Computed values

a-WO3, reaction W-O + HBr → W-Br + H-O of one molecule with one W-O bond, at one 1.7 Å bond picked for a low transition state, with the attacked W bonded to 4 O, and the leaving O to 1 W, in the product by r2SCAN+rVV10 (remark: a learned potential made the glass; other bonds change too; its cells are open ones, with large voids; the molecule splits at another bond first; the attacked bond doesn't fully break) → W(attacked)–O(leaving) distance 1.84 Å, distance of the molecule's bromine atom from the attacked tungsten atom 2.88 Å, distance between the attacking molecule's bromine and the transferring hydrogen 4.16 Å, leaving O–transferred H separation 0.98 Å